{"compound": "SrY3Mg4", "space_group": "P4/mmm", "method": "HISS", "average DOS within approximately ±0.2 eV of the Fermi level [states/eV per atom]": 0.801}
{"compound": "HfNb3Si2Ge2", "space_group": "Pm", "system": "+3.6% shear deformation between [001] and [010]", "method": "LAK", "average DOS within approximately ±0.2 eV of the Fermi level [states/eV per atom]": 0.498}
{"compound": "Zr2AgNi3In2", "space_group": "P-4m2", "system": "under uniaxial strain of -3% in the [001] direction", "method": "r2SCAN+SOC", "average DOS within approximately ±0.2 eV of the Fermi level [states/eV per atom]": 0.637}
{"compound": "Pt", "space_group": "R-3m", "system": "ε_biax = -2% in the (0001) plane", "method": "MS2", "average DOS within approximately ±0.2 eV of the Fermi level [states/eV per atom]": 1.484, "mean carrier speed at the Fermi energy [10⁵ m/s]": 4.417}
{"compound": "Cu4NiSn", "space_group": "C2", "system": "with the lattice vectors of Cu4AuSn", "method": "HSE12s", "average DOS within approximately ±0.2 eV of the Fermi level [states/eV per atom]": 0.228}
{"compound": "BaMoSbO6", "space_group": "P312", "method": "DFT (r2SCAN)", "average DOS within approximately ±0.2 eV of the Fermi level [states/eV per atom]": 0.288}
{"compound": "LaNiSb", "space_group": "P63/mmc", "system": "+3.6% biaxial (10-10) strain at constant perpendicular cell length", "method": "DFT-PBEsol", "average DOS within approximately ±0.2 eV of the Fermi level [states/eV per atom]": 0.536, "total energy per atom referenced to zero strain [meV per atom]": 31.41, "avg. in-plane stress (+ = tension) [GPa]": 5.686}
{"compound": "Ta4SnC2As", "space_group": "P-6m2", "method": "r2SCAN+SOC", "average DOS within approximately ±0.2 eV of the Fermi level [states/eV per atom]": 0.361}
{"compound": "Mg4RhPd2Ag", "space_group": "R-3m", "system": "ε_biax = +3% in the (0001) plane", "method": "DFT (r2SCAN)", "average DOS within approximately ±0.2 eV of the Fermi level [states/eV per atom]": 0.412, "total energy per atom referenced to zero strain [meV per atom]": 17.65, "avg. in-plane stress (+ = tension) [GPa]": 5.690}
{"compound": "B2 RhIn", "system": "+1% biaxial (110) strain at constant perpendicular cell length", "method": "OFR2", "average DOS within approximately ±0.2 eV of the Fermi level [states/eV per atom]": 0.613, "mean carrier speed at the Fermi energy [10⁵ m/s]": 3.761, "total energy per atom referenced to zero strain [meV per atom]": 3.399, "avg. in-plane stress (+ = tension) [GPa]": 3.604}
{"compound": "TiTaIrCo5", "space_group": "Pmm2", "method": "DFT (LDA)", "average DOS within approximately ±0.2 eV of the Fermi level [states/eV per atom]": 1.067}
{"compound": "Cu3Ni3Sn2", "space_group": "Pm", "method": "DFT (r2SCAN)", "average DOS within approximately ±0.2 eV of the Fermi level [states/eV per atom]": 0.462}